With r2SCAN, we obtain for the (100) surface of CeMg2Si2-type BaPd₂As₂ (outermost layer half a layer of PdAs₂, subsurface BaPd) a Pd surface-atom displacement along the outward normal, referenced to the slab center of 0.09 Å and an As surface-atom displacement along the outward normal, referenced to the slab center of -0.12 Å. With r2SCAN, we obtain for the (001) surface of Fe₂Al₃ intermetallic (space group I4/mmm) (outermost layer Al, subsurface Fe) an Al surface-atom displacement along the outward normal, referenced to the slab center of -0.04 Å. Calculations on the (100) surface of Cu₂Fe₂Ge₄O₁₃ (space group P2₁/m) (outermost layer O, subsurface half a layer of Ge, 2 O, half a layer of Ge, half a layer of Ge and Ge) with r2SCAN+U yield an O surface-atom displacement along the outward normal, referenced to the slab center of 0.05 Å. With r2SCAN+rVV10, we obtain for the (001) surface of C12H8Cl2N4Ni (space group P21/c) (ending in N over C) a N surface-atom displacement along the outward normal, referenced to the slab center of -0.23 Å.